A Ga atom (bonded to 4 O and 1 H; to 4 O without the defect; 1.79 Å from the defect) at interstitial H (charge -1; as H on metal; nearest metals Ga at 1.6 Å, Ga at 1.8 Å, Ga at 2.6 Å, Zn at 2.7 Å and Zn at 3.4 Å) in a-InGaZnO₄ at a low density of 5.24 g/cm³ was studied in r2SCAN (remark: not checked against measurements; a learned potential made the glass; usually not the lowest form at this charge; without the cell's charged background, about 0.2 eV higher per unit of positive charge; with the core hole its sign may differ), where its initial-state chemical shift of the Ga 1s binding energy from its mean in the defect-free film equals 0.13 eV and its defect-induced initial-state shift in the Ga 1s binding energy of the same atom equals -0.05 eV. CCHC adsorbed on Si-terminated TiSi(210) (axes b < c < a) was studied in r2SCAN+rVV10//rev-vdW-DF2 (remark: the same calculation in rev-vdW-DF2 missed its lab check), where its formation energy (reference species: CH₄(g), H₂(g)) equals 4.63 eV. An Ag_Si center in Si (silicon) (charge +1, no free-carrier scattering, 1e20 defects/cm³) was studied in PBEsol (partly with r2SCAN force constants) + T-matrix and Boltzmann transport (remark: the same calculation in r2SCAN missed its lab check on dopants that give free carriers; rough, as its electronic state depends on the k-points; the force constants are rough; sensitive to a small gap between the defect's levels), where its average phonon-defect relaxation rate 1/τ at 1 THz, force-constant change only equals 2.9 ns⁻¹, its average phonon-defect relaxation rate 1/τ at 1.5 THz, force-constant change only equals 48 ns⁻¹, its average phonon-defect relaxation rate 1/τ at 2 THz, force-constant change only equals 290 ns⁻¹, its average phonon-defect relaxation rate 1/τ at 3 THz, force-constant change only equals 180 ns⁻¹, its average phonon-defect relaxation rate 1/τ at 4 THz, force-constant change only equals 140 ns⁻¹ and its average phonon-defect relaxation rate 1/τ at 6 THz, force-constant change only equals 110 ns⁻¹. Within r2SCAN, a Zn atom (neighbours O at 1.93, 1.94, 2.07 and 2.08 Å; H at 1.79 Å; nearest metal Zn at 2.99 Å; 1.79 Å from the defect) at interstitial H (charge 0; as H on metal; nearest metals Zn at 1.8 Å, Zn at 2.0 Å, In at 2.2 Å, Zn at 3.1 Å and Zn at 3.1 Å) in amorphous indium-zinc oxide (1:2 In:Zn) (remark: a learned potential made the glass; the structure isn't a minimum in HSE06; the isotropic part lacks core polarization; this form is never the stable one in HSE06) is found to have a ⁶⁷Zn Fermi contact coupling constant of -52.8 MHz, a ⁶⁷Zn hyperfine principal value (smallest in magnitude) of -43.3 MHz, an intermediate-magnitude principal value of the ⁶⁷Zn hyperfine tensor of -45.8 MHz and a zinc-67 principal hyperfine parameter A of largest magnitude of -69.4 MHz. Within scalar-relativistic r2SCAN, the Li–Ar pair (neutral atoms, isolated) (lowest electronic state found, spin-unrestricted) is found to have a ⟨S²⟩ at 0.6 Å of 0.75, a ⟨S²⟩ at 0.7 Å of 0.75, a ⟨S²⟩ at 0.8 Å of 0.75, a ⟨S²⟩ at 0.9 Å of 0.75, a ⟨S²⟩ at 1 Å of 0.75 and a ⟨S²⟩ at 1.1 Å of 0.75. An In atom (bonded to 5 O at 2.12 to 2.19 Å and 1 F at 2.36 Å; bonded to the added F; 1.8 Å into the amorphous InGaZnO4 from the interface) at an O vacancy with added 2 F (charge 0; 1.5 Å into the amorphous InGaZnO4 from the interface) in a stack of amorphous SiO2 on amorphous InGaZnO4 (model 2) was studied in HSE06 ΔSCF (remark: atoms' shifts narrowly missed their lab check; one small model of the interface; includes a wider rearrangement of the stack), where its In 3d BE shift (reference: mean peak position inside the amorphous InGaZnO₄, defect absent) equals 0.76 eV. SiClI adsorbate on the silicon-terminated (112) face of tetragonal-phase MoSi₂ was studied in r2SCAN+rVV10//rev-vdW-DF2 (remark: the same calculation in rev-vdW-DF2 missed its lab check), where its ΔE_form (ref. HCl(g), SiH₄(g), HI(g), H₂(g)) equals -2.49 eV. Within r2SCAN, the Cl_O–N_O center in α-alumina (space group R-3c) (charge 0, atom: Cl with 4 Al at 2.10 to 2.28 Å, 1 N at 2.67 Å and 5 O at 2.69 to 2.73 Å, part of the defect) is found to have a QTAIM atomic charge of Cl in the ground state of -0.92 e. The reaction Ru(tmm)(CO)3 → Ru(tmm)(CO)2* + CO* (Ru(tmm)(CO)3 = tricarbonyl(trimethylenemethane)ruthenium) at a full inhibitor layer of butanethiol (bound by BuSH → C4H9S* + ½ H2; 6.1 per nm²), less one molecule per cell, on bare (111) face of copper (1.48 nm² cell, gas at 10 Pa) was studied in transition-state theory on optB88-vdW//r2SCAN+rVV10 (remark: not checked against measurements; from a constrained structure, not a true saddle; the inhibitors move aside, over an unknown barrier; with estimated vibrations), where its log10 of the rate constant from the adsorbed state in s⁻¹ at 250 °C equals -17.0. Within transition-state theory on HSE06-D3(BJ)//r2SCAN+rVV10, the ligand transfer F* + HI → I* + HF, which hands I to a top Zr atom (originally bonded to 6 F) on (100) surface of β-ZrF₄ (1.54 nm² cell) (remark: r2SCAN+rVV10 missed its lab check on barriers; a lower path may exist; the products lie above the transition state) is found to have a log10 of the rate per empty site in s⁻¹ for gas-phase reactant at 1 Torr crossing the barrier at 150 °C of 0.2, a log10 of the rate per empty site in s⁻¹ for gas-phase reactant at 1 Torr crossing the barrier at 250 °C of 0.5, a log10 of the rate per empty site in s⁻¹ for gas-phase reactant at 1 Torr crossing the barrier at 350 °C of 0.8, a common logarithm of the elementary-step rate constant in s⁻¹ at 150 °C, referenced to the adsorbed state of 4.3, a common logarithm of the elementary-step rate constant in s⁻¹ at 250 °C, referenced to the adsorbed state of 5.8 and a common logarithm of the elementary-step rate constant in s⁻¹ at 350 °C, referenced to the adsorbed state of 6.8. Within ωB97M-V//ωB97X-D3(BJ), the gas-phase dissociation SiH2(OH2)⁻ (in loosely held pieces) → SiH2⁻ + H2O (remark: not checked against measurements) is found to have a D(0 K) of 0.43 eV. the reaction cyclo[CH(SiCl)CHCHCHCH]* → cyclo[CH(Si)CHCHCHCH]* + Cl* on Si-terminated ZrSi2(021) (axes c < a < b) was studied in optB88-vdW//rev-vdW-DF2 (remark: not checked against measurements), where its reaction energy at infinite separation of the adsorbed species equals -0.77 eV. Within r2SCAN, oxygen interstitial defect in amorphous In-Ga-Zn oxide of metal composition In:Ga:Zn = 2:1:1 (at a site where it rests at charge 0 as a peroxide ion, with O bonded to Ga at 1.87 Å, In at 2.22 Å, and O bonded to Zn at 2.12 Å, In at 2.13 Å, In at 2.50 Å, Fermi level at the conduction band minimum, against ½O2) (remark: a learned potential made the glass; not checked against measurements, and a related check on crystals missed; one site in one model; includes a lasting rearrangement of the glass) is found to have an energy of formation for charge state -2 of -0.60 eV. Within r2SCAN+rVV10, (benzene)(1,3-cyclohexadiene)ruthenium adsorbed on a full inhibitor layer of acetic acid (bound by AcOH → C2H3O2* + ½ H2; 5.6 per nm²) on bare TiN(100) (1.78 nm² cell) is found to have a closest H···O contact, H of the molecule to O of an inhibitor of 2.36 angstrom, a Ru height of the precursor above the pristine layer's top heavy atom of 2.7 angstrom and a net Bader charge of the adsorbed molecule of 0.02 e. An O atom (neighbours Zn at 1.93 Å (which has 4 O), Zn at 2.06 Å (4 O), Zn at 2.07 Å (4 O), In at 2.18 Å (5 O); 2.58 Å from the defect) at an O vacancy (charge +2; the missing O was bonded to 2 In and 2 Zn; nearest metals In at 2.2 Å, Zn at 2.3 Å, Zn at 2.4 Å, In at 2.5 Å and In at 3.4 Å) in amorphous multicomponent oxide with In, Ga and Zn cations in a mole ratio of 4:2:3 was studied in r2SCAN with a full core hole (remark: such values missed their lab check; a learned potential made the glass), where its O K-edge absorption onset shift relative to the same atom without the defect equals 0.19 eV and its O K-edge XANES centroid shift (same atom, with defect minus without) equals 0.01 eV. Within harmonic transition-state theory on rev-vdW-DF2, SiCl₂N(C(CH₃)(NCH₃))(CH₃)* → SiClN(C(CH₃)(NCH₃))(CH₃)* + Cl* on the Ru/Si-terminated (110) surface of CsCl-type RuSi (remark: this method missed its lab check on barriers) is found to have a log10(k_1/s⁻¹), forward step, T = 200 °C of 3.9, a log10(k_1/s⁻¹), forward step, T = 300 °C of 5.3, a log10(k_1/s⁻¹), forward step, T = 400 °C of 6.3 and a log₁₀(k_−1/s⁻¹), reverse step, per site with θ = 1 for each reacting adsorbate, T = 300 °C of 6.8.